HSE06 ΔSCF gives a Hf atom (bonded to 6 O at 2.05 to 2.25 Å; 2.2 Å from the defect's centre; 4.1 Å into the monoclinic HfO2 from the interface) at an O vacancy (charge +1; spin moment 1 μB; 5.9 Å into the monoclinic HfO2 from the interface) in a stack of m-HfO2(001) on a-SiO2 (remark: atoms' shifts narrowly missed their lab check; one small model of the interface; the mean of any spin-split line; includes a move of the unpaired electrons, which photoemission may not show; the frozen core made Hf's shifts 21% too large in test molecules) a core-level Hf 4f binding-energy shift (relative to the same atom without the defect) of -0.22 eV.